Simulation summary

* an N dangling bond (backed by two Si) with added H near the interface of Si3N4 on Si(001), 3.1 Å into the amorphous Si3N4 from interface 1: HSE06 (remark: one site in one model; a lower structure may be missing; not checked against measurements) H binding energy (positive if bound) relative to interstitial H 4.3 Å into amorphous Si3N4, Fermi level at the VBM of Si 1.51 eV, binding energy of H relative to an interstitial H 4.3 Å into the amorphous Si3N4, E_F at midgap of Si (positive = bound) 1.51 eV, energy gained by binding H, relative to interstitial H 4.3 Å into a-Si3N4, for E_F at the Si conduction-band edge 1.51 eV